DFT results

PET-OMat-S (machine-learned potential) predicts that Hf$_3$Cr$_2$FeAu$_3$Si$_6$ [F222] has a ΔH$_f$ of -0.28 eV per atom.
r2SCAN predicts that a neutral Al antisite on the Zn site (Al$_{\mathrm{Zn}}$) in ZnVAlO$_4$ [Imma] (28-atom cell) has a DOS near E$_F$ (about ±0.4 eV) of 0.203 states/eV per atom, an electron spin polarization in an energy window around E$_F$ of 100 %, a total spin moment per cell of 9 Bohr magnetons and a maximum site-projected spin moment of 1.855 Bohr magnetons.
HSE06 gives a (10-10) film of Ca2MgRh3 (about 10 Å thick (on the ordered crystal's own axes)) a DOS near E$_F$ (about ±0.2 eV) of 0.404 states/eV per atom.
r2SCAN gives the (10$\bar{1}$0) TiCu$_3$Al$_2$ surface [P6$_3$/mmc] (7.1 Å film) a surface energy per unit area of 1.97 J/m^2.
r2SCAN predicts that a neutral Pd-on-La antisite in La3IrPd2Sn3 [P-62m] (27-atom cell) has a DOS near E$_F$ (about ±0.4 eV) of 0.496 states/eV per atom.
r2SCAN gives the (110) ZrMoO$_4$ surface [I4$_1$/amd] (8.8 Å film) an ionization potential of 4.21 eV.
HSE06 predicts that RhPdCuIn [F$\bar{4}$3m] has a DOS near E$_F$ (about ±0.4 eV) of 0.185 states/eV per atom.
r2SCAN gives the (11$\bar{2}$0) InGa$_4$Bi surface [P6/mmm] (11.8 Å film) an E$_{vac}$ − E$_F$ of 4.21 eV.
vdW-DF-cx predicts that Re at the Ti position (Re$_{\mathrm{Ti}}$) in TiN (1 in 16) (remark: doubtful: it includes the strain energy of another functional's geometry) has a ΔE$_{sub}$ of 4.94 eV.
r2SCAN gives MgAl3Sc2Cd2 [Immm] a mean nearest-neighbour (NN) distance of aluminum for a coordination number of 14 of 3.178 angstrom.
r²SCAN+SOC gives Zr$_3$IrRhAuZn$_3$ [P3] a DOS near E$_F$ (about ±0.4 eV) of 0.575 states/eV per atom.
sX-LDA predicts that a sheet of SnGeS$_3$ [P2$_1$/c] (2 layers) has a conduction band minimum below the vacuum level of 3.94 eV.
BEEF-vdW predicts that the (100) surface of CaCo2P2 [P4/nmm] (3.8 Å film) (remark: doubtful: it includes the strain energy of another functional's geometry) has a surface energy per unit area of 1.07 J/m^2.
Experiment gives Rh3Pb2S2 (R-3m) a = 5.73 Å (rhodoplumsite, rhombohedral, natural mineral). r2SCAN gives Rh$_3$Pb$_2$S$_2$ [R$\bar{3}$m] an a of 5.751 angstrom and a c of 13.94 angstrom.
BEEF-vdW predicts that a (110) film of Pt$_3$Ag$_7$ (about 9 Å thick ({111} on the underlying cubic axes)) has an E$_{vac}$ − E$_F$ of 5.02 eV.
SevenNet-l3i5 (machine-learned potential) predicts that TiVO$_4$ [I4$_1$md] has an atomic volume of 10.5 Å3/atom.
PBEsol+DMFT predicts that the (001) NbCo$_3$ surface [Pmmn] (9.0 Å film) has a calculated band gap E$_g$ of 0.00 eV.
PBEsol gives Si substituting for Ge in Y2AgGe2 [P4/mbm] (1 in 12) a DOS near E$_F$ (about ±0.4 eV) of 0.456 states/eV per atom.
HSE06 predicts that PbSnSSe [R3m] has an atomic volume of 27.1 Å3/atom.
PBEsol predicts that the (100) SrAg$_5$Se$_4$ surface [Immm] (8.4 Å film) has an ionization potential of 4.49 eV.
PBEsol predicts that Fe substituting for Ru in NaBa3RuO6 [R-3c] (1 in 4) (remark: not the ground state; doubtful: two programs disagree under PBEsol) has a ΔE$_{sub}$ of -0.23 eV.
PET-OMat-S (machine-learned potential) gives IrPt$_4$Ni$_5$ [P4/mmm] a ΔH$_f$ of -0.07 eV per atom.
r²SCAN+SOC predicts that a neutral Pt vacancy (next to 1 Ni, 8 Pt and 3 Zn) in Pt6NiZn2 [Fmmm] (27-atom cell, from the pure elements) (remark: doubtful: it includes the strain energy of another functional's geometry) has an E$_{form}$ of 1.32 eV.
r2SCAN predicts that the (10-11) surface of Sc2C [R-3m] (14.1 Å film) has an E$_{vac}$ − E$_F$ of 2.93 eV.
MACE-MPA-0 (machine-learned potential) gives TiNb2B2 [P4/mbm] a C44 of 184.1 GPa, a Voigt-Reuss-Hill Poisson ratio ν$_{VRH}$ of 0.246, a v$_L$ (polycrystal) of 8.160 km s⁻¹, a transverse wave speed c$_T$ in a polycrystalline solid of 4.736 km s⁻¹ and a θ$_D$ from elastic constants of 677.8 K.
r2SCAN gives Sn at the Ge position (Sn$_{\mathrm{Ge}}$) (6-fold site) in LaOsGe$_3$ [I4mm] (6.67% Sn) an a of 4.474 angstrom, a c of 10.26 angstrom, an average distance from the dopant site to its 2 nearest neighbors of 2.602 angstrom and a relative variation of the volume per atom of 1.775 %.
r2SCAN gives the (100) FePt$_3$Ga surface [C2/c] (6.5 Å film) a magnetization M of 0.79 μB per atom.
r2SCAN gives the (110) Sc$_2$RuCo surface [Fm$\bar{3}$m] (6.6 Å film) an E$_{vac}$ − E$_F$ of 4.20 eV.
LAK gives Cd$_4$Te$_3$Se [Cm] a calculated band gap E$_g$ of 1.11 eV.
r2SCAN gives Fe at the Ni position (Fe$_{\mathrm{Ni}}$) in CoNiCu$_2$ [P$\bar{6}$m2] (1 in 9) a DOS near E$_F$ (about ±0.4 eV) of 0.708 states/eV per atom, an electron spin polarization in an energy window around E$_F$ of -46.23 % and a maximum site-projected spin moment of 3.167 Bohr magnetons.
PBEsol predicts that Mg$_3$Ir$_2$RhIn$_3$ [P$\bar{6}$2m] has a calculated band gap E$_g$ of 0.00 eV.
LDA predicts that a sheet of LiYI4 [P2/m] (2 layers) has a conduction band minimum below the vacuum level of 4.42 eV.